crystal; space group; functional; E_form [eV per atom]
Ti7FeCo5; Cm; GGA-PBEsol; -0.4